Simulation summary

## bare copper(111), reaction HfI4 → HfI3* + I* at a full inhibitor layer of acetic acid (bound by AcOH → C2H3O2* + ½ H2; 6.7 per nm²), lateral cell area: 1.48 nm²
r2SCAN+rVV10 results
remark: not checked against measurements; a higher saddle may lie on the way; from a constrained structure, not a true saddle; the inhibitors move aside, over an unknown barrier; the top may be a constrained point on the way into the layer
apparent barrier (transition state vs. separated reactants): 0.06 eV
inhibitor-induced shift in transition-state energy (inhibited minus uninhibited surface, each at its best site): 2.69 eV

## bare Mo(110), reaction [C4H9S]* + SiH3(NiPr2) → NiPr2* + [C4H9S]SiH3 (SiH3(NiPr2) = (diisopropylamino)silane) at a full inhibitor layer of butanethiol (bound by BuSH → C4H9S* + ½ H2; 5.9 per nm²), 1.54 nm² cell
r2SCAN+rVV10 results
remark: not checked against measurements; from a constrained structure, not a true saddle
apparent barrier (transition state vs. separated reactants): 7.01 eV
reaction barrier from the adsorbed state: 7.42 eV